Simulation summary

| Formula | Symmetry | System | Method | Remark | Result |
|---|---|---|---|---|---|
| Zn-doped puckered SnSe monolayer, Zn on the Sn sublattice, free-standing | - | - | HSE06 | an unsure charge correction; such values missed their lab check | (+2/0) transition level above the valence band -0.21 eV; (+2/0) transition level below the conduction band 1.81 eV; (+2/0) charge transition level relative to the vacuum level -4.99 eV |
| BaPt | P63/mmc | - | RPBE + Boltzmann transport with electron-phonon scattering | the same calculation in r2SCAN missed its lab check | electrical resistivity due to phonon scattering at 295 K, current along a 32.0 uOhm cm; c-axis phonon-limited resistivity at 295 K 31.0 uOhm cm; phonon-limited electrical resistivity at 295 K from the direction-averaged conductivity 31.7 uOhm cm; electron mean free path λ at 295 K, from the ρλ product and the phonon-limited resistivity 18.3 nm |
| gas-phase dissociative ionization e⁻ + SiH3CH2SiH2Me → SiH2Me + CH2SiH3⁺ (rearranged) + 2 e⁻ | - | parent molecule: 1,3-disilabutane | r²SCAN-D4//ωB97X-D3(BJ) | not checked against measurements | thermochemical threshold at 0 K 10.63 eV |
| SiH3SiH2SiH2* → SiH2SiH2* + SiH3* on the Si-terminated (10-11) surface of hexagonal MoSi2 | - | - | harmonic transition-state theory on RPBE//rev-vdW-DF2 | a bond is so stretched that an adsorbate may be little more than its pieces; only an estimate, as no saddle converged; further bonds break past the saddle | log₁₀ of the forward rate constant kf (s⁻¹) at 200 °C 2.7; log₁₀ of the forward rate constant kf (s⁻¹) at 300 °C 4.5; log₁₀ of the forward rate constant kf (s⁻¹) at 400 °C 5.7 |
| isolated I⁰–Bi⁰ atom pair | - | lowest electronic state found, relative to the separate atoms | scalar-relativistic LDA | not checked against measurements | energy relative to the separated atoms at R = 0.9 Å 607.9 eV; energy relative to the separated atoms at R = 1 Å 387.0 eV; energy relative to the separated atoms at R = 1.1 Å 250.0 eV |
| amorphous gallium zinc oxide with an atomic Ga:Zn ratio of 5:1 | - | Ga atom (bonded to 4 O; 3.94 Å from the defect) at an O vacancy holding one H (charge -1; as H on metal; the missing O was bonded to 3 Ga; nearest metals Ga at 1.5 Å, Ga at 1.7 Å, Ga at 1.9 Å, Ga at 3.3 Å and Ga at 3.5 Å) | LAK on r²SCAN geometries | such values missed their lab check; a learned potential made the glass; metals trap two of the electrons, and in HSE06 such forms are almost never as stable as charge +1 | NQCC C_Q for Ga-71 -17.3 MHz |
| alpha-Al2O3 | R-3c, #167 | native O interstitial (O_i), net spin 1 μB at charge +1 and 0 μB at charge 0 | HSE06 | such values missed their lab check | structural relaxation energy of the q = +1 state from the atomic positions of the q = 0 state 1.46 eV; Huang–Rhys factor for lattice relaxation after the charge-state change 0 → +1, evaluated in charge state +1 30; 1D effective phonon energy ħΩ, charge +1, +1/0 CCD 40 meV; structural relaxation energy of the q = 0 state from the atomic positions of the q = +1 state 1.81 eV; Huang–Rhys factor for lattice relaxation after the charge-state change +1 → 0, evaluated in charge state 0 30; 1D effective phonon energy ħΩ, charge 0, +1/0 CCD 55 meV |
| interstitial O in amorphous In-Ga-Zn-O with an In:Ga:Zn atomic ratio of 1:1:2 | - | at a site where it rests at charge 0 as a peroxide ion, with O bonded to Ga at 1.90 Å, In at 2.47 Å, and O bonded to Ga at 1.89 Å, Zn at 2.03 Å | DD-PBE0 | a learned potential made the glass; not checked against measurements, and a related check on crystals missed; a single hole may be bound too weakly; one site in one model; includes a lasting rearrangement of the glass; a lower form of another sort isn't counted | U_eff -1.85 eV |
| amorphous AlN | - | reaction Al-N + H2 → Al-H + H-N of one molecule with one Al-N bond, at one 1.79 Å bond picked for a low product, with the attacked Al bonded to 4 N, and the leaving N to 3 Al at angles of 107° and 136° to the bond | r²SCAN+rVV10 | barely checked against measurements; a learned potential made the glass; probably about 0.2 eV too low, to judge by coupled cluster on molecules; the search is unsure in glasses with a metal; the attacked bond doesn't fully break | ETS (vs. free gas + empty glass) 1.69 eV; ETS − E(lowest state of the molecule beside the bond) 0.46 eV |
| pristine Mo(110) | - | inhibitor layer of butylamine (bound by BuNH2 → C4H10N* + ½ H2), 1.54 nm² cell, 0.7 molecules per nm² | r²SCAN+rVV10 | - | work function Φ 4.19 eV |
| amorphous InGaZnO4 with a surface OH density of 6.9 nm⁻² | - | N atom (bonded to H and 2 C, and to Ga of the surface; donating an H bond to O) of intact adsorbed HNMe2, coverage 0.86 per nm² | r²SCAN+rVV10 | one small patch, and a learned potential made the glass; the surface is metastable, as it has a lower form | bond distance R(N–H) 1.03 Å; bond distance R(N–C) 1.47 Å; interatomic distance of the N-Ga bond (adsorbate to substrate) 2.18 Å; H-bond distance between its own H and the accepting O atom 1.97 Å; vertical distance above the highest heavy atom of the adsorbate-free surface -0.2 Å |
| SiMe3(OMe) adsorbed on a free monolayer of MoS2 | - | coverage 0.72 per nm², intact | r²SCAN+rVV10 | - | net atoms-in-molecules (Bader) charge on the adsorbate -0.01 e; vacuum-level change caused by the adsorbate -0.25 eV |